Computed values

* N,N'-dimethylacetamidinate (Me-amd) dissociation Al(Me-amd)(C2H5)* → Al(C2H5)* + Me-amd* on Al/Ir-terminated IrAl(110), Me-amd: N,N'-dimethylacetamidinate: r²SCAN+rVV10//rev-vdW-DF2 (remark: this method puts whole depositions too far uphill) reaction energy with each species adsorbed separately -0.04 eV
* Si0.5Ge0.5(100)-(2×1) with the dangling bond of every dimer atom saturated by one H, C atom (in C4H9O; bonded to 2 H and 2 C; one of 2 alike) of reacted butanal (turned into C4H9O (with H from the slab, on Si)), coverage 0.82 per nm²: PBEsol ΔSCF on r²SCAN+rVV10 geometries (remark: one random arrangement of the alloy; other products may be lower) C 1s core ionization energy (relative to the vacuum level of the surface with no adsorbate, calibrated using one experimental peak) 289.20 eV
* subsurface H_i in Al(111), 2.0 H atoms/nm², most stable site up to 2.15 Å deep: rev-vdW-DF2 (remark: this method missed its lab check on pure metals) absorption energy of H relative to ½ H2(g) (negative = exothermic) 0.63 eV, relative energy vs. surface H 0.40 eV
* ZrO2 in the tetragonal P42/nmc structure with La replacing 6.25% of the cations, charge-balanced by vacancies on 1.56% of the O sites, clamped to the polar phase's (111) plane at -1% biaxial strain, in its own lowest orientation, one quasi-random Zr30La2O63 cell: DFT (r2SCAN) (remark: not checked against measurements; the tetragonal cell is distorted, and is tetragonal only on average) pseudocubic short-axis length 5.131 Å, middle pseudocubic lattice parameter 5.136 Å, pseudocubic long-axis length 5.256 Å
* unpassivated, adsorbate-free Ge(001) surface, 2×1, reaction GeCl2(g) → GeCl2* (addition to dangling bonds; the Ge atom bridges the two sites) at neighbouring atoms of two dimers in one row (bare Ge and bare Ge), 2.56 nm² cell: rev-vdW-DF2//r²SCAN+rVV10 (remark: not checked against measurements) reaction energy from separated reactants to product -1.26 eV
* amorphous Si2N2O, reaction Si-O + HCl → Si-Cl + H-O of one molecule with one Si-O bond, at one 1.63 Å bond picked for a low transition state and for a low product, with the attacked Si bonded to 3 O and 1 N, and the leaving O to 2 Si at an angle of 120° to the bond, with the molecule beside it, before it reacts: r²SCAN+rVV10 (remark: a learned potential made the glass) net atomic charge on the attacked Si (Bader) 3.19 e, Bader charge on the leaving O atom -1.63 e, net atomic charge of the molecule's Cl from Bader analysis -0.43 e, transferred-H Bader charge 0.41 e
* Al–Ta pair (neutral atoms, isolated), lowest electronic state found, spin-unrestricted: scalar-relativistic LDA (remark: unlike r2SCAN's) net unpaired electron count at an internuclear distance of 1.6 Å 0.00, net unpaired electron count at an internuclear distance of 1.8 Å 0.00, net unpaired electron count at an internuclear distance of 2 Å 0.00, net unpaired electron count at an internuclear distance of 2.2 Å 4, net unpaired electron count at an internuclear distance of 2.4 Å 4
* corundum (Al2O3), Fe replacing Al, net spin 2 μB at charge +1 and 3 μB at charge 0, in a metastable form at charge 0: hybrid DFT (HSE06) (remark: a lower electronic state was found) transition level ε(1+/0) measured from the VBM 2.03 eV, transition level ε(1+/0) measured down from the CBM 6.08 eV